Computed values

1. In2AlAs3 [P3m1], -3.6% axial strain in the [11-20] direction: DFT-PBEsol energy relative to the unstrained cell 9.559 meV/atom, uniaxial stress, positive in tension -3.160 GPa
2. GeS, sheet, -2% biaxial strain in its plane: DFT-PBE energy relative to the unstrained cell 6.231 meV/atom, mean in-plane stress, positive in tension -1.112 N/m
3. ScLuO3 [P3m1], (0001) biaxial strain, ε = +0.8%: SevenNet-l3i5+D3(BJ) (machine-learned potential) energy relative to the unstrained cell 1.384 meV/atom, mean in-plane stress, positive in tension 2.341 GPa
4. CaPt2Al9 [P6/mmm], -1% biaxial strain in the (0001) plane: DFT-PBE energy relative to the unstrained cell 2.550 meV/atom, mean in-plane stress, positive in tension -2.160 GPa
5. InAlSb2 [P3m1], -0.75% uniaxial strain along [11-20]: DFT-r2SCAN energy relative to the unstrained cell 0.410 meV/atom, uniaxial stress, positive in tension -0.553 GPa
6. Pb2AsTaO6 [Amm2], +1% uniaxial strain along [001]: DFT-PBEsol energy relative to the unstrained cell 0.133 meV/atom, uniaxial stress, positive in tension 0.599 GPa
7. Hf2TiN3 [P-3m1], (0001) biaxial strain, ε = -4.5%: CHGNet 0.3.0 (machine-learned potential) energy relative to the unstrained cell 29.80 meV/atom, mean in-plane stress, positive in tension -10.29 GPa
8. cubic perovskite KNbO3, (001) biaxial strain, ε = +2.25%: DFT-PBEsol energy relative to the unstrained cell 16.66 meV/atom, mean in-plane stress, positive in tension 9.222 GPa
9. WSSe [P-3m1], (0001) biaxial strain, ε = -1.2%: PBE+D3(BJ) energy relative to the unstrained cell 4.706 meV/atom, mean in-plane stress, positive in tension -3.342 GPa
10. CuPt-ordered GaAlAs2 [R3m], +3.6% uniaxial strain along [0001]: PET-OMAD-S (machine-learned potential) energy relative to the unstrained cell 10.54 meV/atom, uniaxial stress, positive in tension 4.068 GPa
11. AuCu5I6 [P3m1], (11-20) biaxial strain, ε = +2%: DFT-PBEsol (remark: doubtful) energy relative to the unstrained cell 4.531 meV/atom
12. MnFeBr4, 2D sheet, εyy = +4%, other strain components zero, y in-plane and ⊥ shortest lattice vector: DFT-r2SCAN (remark: doubtful: it includes the strain energy of another functional's geometry) energy relative to the unstrained cell -27.85 meV/atom
13. Nb4AsP3 [C2], (001) biaxial strain, ε = +2.4%: PET-OMat-S (machine-learned potential) energy relative to the unstrained cell 21.91 meV/atom, mean in-plane stress, positive in tension 8.332 GPa
14. TaMo [Pm-3m], +3.6% shear strain between [001] and [110]: EAM (force field) energy relative to the unstrained cell 6.722 meV/atom, shear stress 3.589 GPa
15. In2GaAs3 [I-4m2], under biaxial strain of +2.4% in the (001) plane, other dimensions fixed: PBE+D4 energy relative to the unstrained cell 11.67 meV/atom, mean in-plane stress, positive in tension 2.734 GPa
16. LaRu3Si2 [P6/mmm], under biaxial strain of +2% in the (10-10) plane, other dimensions fixed: PET-OMat-S (machine-learned potential) energy relative to the unstrained cell 15.86 meV/atom, mean in-plane stress, positive in tension 7.096 GPa